Simulation summary

- Pd21Ge8 (I41/a), (110) surface, ending in Pd3Ge over Pd and, on the other side, ending in Pd over Ge: r2SCAN mean surface energy γ 1.45 J/m^2, mean direction-averaged surface stress (tensile positive) 1.8 N/m
- tetragonal As₃Ca₂Rh₄Sc(001) slab (P4̄m2), half a layer of Rh termination above Ca and, on the other side, half a layer of Rh termination above ScAs: r2SCAN mean surface energy γ 1.16 J/m^2, mean direction-averaged surface stress (tensile positive) 2.4 N/m
- wurtzite CSi(101̄1) slab, Si termination above C: r2SCAN mean surface energy γ 3.77 J/m^2, mean direction-averaged surface stress (tensile positive) -0.7 N/m; vs experiment: CSi (phase not stated): mean surface energy = 2.8 J/m² (ceramic)
- C15 Pt₂Sr(111) slab, Pt termination above Sr and, on the other side, Sr termination above 3 Pt: r2SCAN mean surface energy γ 1.21 J/m^2, mean direction-averaged surface stress (tensile positive) 2.8 N/m
- monoclinic Cu₂SeSnTe₃Zn(010) slab (Cm), half a layer of CuTe termination above CuTe and, on the other side, half a layer of CuTe termination above ZnSnTeSe: r²SCAN+rVV10 mean surface energy γ 0.61 J/m^2, mean direction-averaged surface stress (tensile positive) 0.6 N/m
- tetragonal Al₈Cu₄Tb(110) slab (I4/mmm), 2 Al termination above 2 Al and 2 Cu and, on the other side, TbCu₂ termination above 2 Al: r2SCAN mean surface energy γ 1.48 J/m^2, mean direction-averaged surface stress (tensile positive) 1.7 N/m
- tetragonal Au₄Mn(101) slab (I4/m), Au termination above Au, Au and Mn and, on the other side, Au termination above Mn: r2SCAN mean surface energy γ 1.25 J/m^2, mean direction-averaged surface stress (tensile positive) 1.2 N/m
- hexagonal NdPtSn(0001) slab (P6̄2m), Pt₂Sn₃ termination above Nd₃Pt and, on the other side, Nd₃Pt termination above Pt₂Sn₃: r2SCAN mean surface energy γ 1.44 J/m^2, mean direction-averaged surface stress (tensile positive) 1.4 N/m
- BaPtSn3 (I4mm), (001) surface, ending in half a plane of Ba over Sn and, on the other side, ending in half a plane of Ba over Pt: r2SCAN mean surface energy γ 0.84 J/m^2, mean direction-averaged surface stress (tensile positive) -0.1 N/m
- orthorhombic GaIrS(011) slab (Pmn2₁), half a layer of Ga termination above S and, on the other side, half a layer of Ga termination above S and Ir: r2SCAN mean surface energy γ 1.41 J/m^2, mean direction-averaged surface stress (tensile positive) 0.2 N/m
- orthorhombic Pd₃S(001) slab (Cmcm), Pd termination above Pd₂S and, on the other side, Pd₂S termination above Pd: r2SCAN mean surface energy γ 1.06 J/m^2, mean direction-averaged surface stress (tensile positive) 0.8 N/m
- tetragonal AlGaMn₂Ni₄(001) slab (P4/mmm), 2 Ni termination above MnAl and, on the other side, MnGa termination above 2 Ni: r2SCAN mean surface energy γ 2.11 J/m^2, mean direction-averaged surface stress (tensile positive) 2.7 N/m
- tetragonal B₂Mo₃(110) slab (P4/mbm), Mo termination above 2 Mo and, on the other side, B termination above Mo₂B₂: r2SCAN mean surface energy γ 3.20 J/m^2, mean direction-averaged surface stress (tensile positive) 4.6 N/m
- Er3CoSi3 (C2/m), (001) surface, ending in Er over Si and, on the other side, ending in ErSi over ErSi: r2SCAN mean surface energy γ 1.34 J/m^2, mean direction-averaged surface stress (tensile positive) 2.1 N/m
- monoclinic Ba₃O₇Pt₂(110) slab (Cc), O (out of 4 O) termination above O and, on the other side, 3 O (out of 4 O) termination above Pt: r2SCAN mean surface energy γ 1.03 J/m^2, mean direction-averaged surface stress (tensile positive) -1.1 N/m
- hexagonal PTi₂(112̄0) slab (P6̄2m), 2 Ti termination above 3 P and, on the other side, Ti termination above 2 Ti: r2SCAN mean surface energy γ 2.14 J/m^2, mean direction-averaged surface stress (tensile positive) 2.1 N/m
- SrCu9Sn4 (I4/mcm), (110) surface, ending in Sr over Sn and, on the other side, ending in Sn over Cu: r2SCAN mean surface energy γ 1.11 J/m^2, mean direction-averaged surface stress (tensile positive) 0.5 N/m
- rhombohedral MgNi₄O₈(011̄2) slab (R3̄m), O termination above Ni₂O₂ and, on the other side, 2 O termination above MgNi₂: r²SCAN+U mean surface energy γ 1.09 J/m^2, occupied surface-state level above the bulk VBM 0.27 eV, energy of the lowest unoccupied surface state below the CBM 0.28 eV, mean direction-averaged surface stress (tensile positive) 1.7 N/m
- CaZnSn (P63mc), (0001) surface, ending in Zn over Sn and, on the other side, ending in Ca over Sn: r2SCAN mean surface energy γ 0.85 J/m^2, mean direction-averaged surface stress (tensile positive) 0.3 N/m
- triclinic BiO₄Pd₂(011̄) slab (P1̄), O termination above O and Bi and, on the other side, O termination above O and 3 Pd: r2SCAN mean surface energy γ 1.23 J/m^2, mean direction-averaged surface stress (tensile positive) 0.9 N/m
- tetragonal Al₈Fe₄Zr(101) slab (I4/mmm), ZrFe₂Al₂ termination above Al and, on the other side, Al termination above Al and Fe₂Al₂: r2SCAN mean surface energy γ 1.98 J/m^2, mean direction-averaged surface stress (tensile positive) 0.8 N/m
- C15 NbCo2 (Fd-3m), (111) surface, ending in 3 Co over Nb and, on the other side, ending in Nb over Co: r2SCAN mean surface energy γ 2.83 J/m^2, mean direction-averaged surface stress (tensile positive) 2.3 N/m
- orthorhombic Au₂Mg₃Sc(011) slab (Pmc2₁), Mg termination above Au: r2SCAN mean surface energy γ 1.07 J/m^2, mean direction-averaged surface stress (tensile positive) 1.2 N/m
- orthorhombic La₄Pd₃Si(100) slab (Pmm2), half a layer of La₂Pd₂ termination above La₂PdSi: r2SCAN mean surface energy γ 1.14 J/m^2, mean direction-averaged surface stress (tensile positive) 0.7 N/m
- hexagonal CGeMn₂(0001) slab (P6₃/mmc), Mn termination above C and, on the other side, Ge termination above Mn: r2SCAN mean surface energy γ 1.75 J/m^2, mean direction-averaged surface stress (tensile positive) 0.1 N/m
- monoclinic OSc₄Zr(100) slab (C2/c), half a layer of Sc termination above O and, on the other side, half a layer of Sc termination above Sc and Zr: r2SCAN mean surface energy γ 1.41 J/m^2, mean direction-averaged surface stress (tensile positive) 0.4 N/m
- Sc2InSe (P63/mmc), (0001) surface, ending in In over Sc and, on the other side, ending in Sc over Se: r2SCAN mean surface energy γ 1.52 J/m^2, mean direction-averaged surface stress (tensile positive) 1.7 N/m
- tetragonal OSc₂Y₂(001) slab (P4/mmm), 2 Sc termination above Y₂O and, on the other side, Y₂O termination above 2 Sc: r2SCAN mean surface energy γ 1.18 J/m^2, mean direction-averaged surface stress (tensile positive) 1.8 N/m
- L12 Pd₃Ti(110) slab (Pm3̄m), 2 Pd termination above TiPd and, on the other side, TiPd termination above 2 Pd: r2SCAN mean surface energy γ 2.09 J/m^2, mean direction-averaged surface stress (tensile positive) 1.0 N/m
- orthorhombic Cu₂GeHgS₂Te₂(001) slab (Fmm2), half a layer of Cu termination above 2 S and, on the other side, half a layer of Cu termination above 2 Te: r2SCAN mean surface energy γ 0.33 J/m^2, mean direction-averaged surface stress (tensile positive) -0.2 N/m
- tetragonal In₄IrSc₅(100) slab (P4/mmm), IrIn₄ termination above 5 Sc and, on the other side, 5 Sc termination above IrIn₄: r2SCAN mean surface energy γ 1.54 J/m^2, mean direction-averaged surface stress (tensile positive) 0.7 N/m
- La4CoSnBi (Cmcm), (110) surface, ending in Sn over La and, on the other side, ending in Co over Bi: r2SCAN mean surface energy γ 0.79 J/m^2, mean direction-averaged surface stress (tensile positive) 0.5 N/m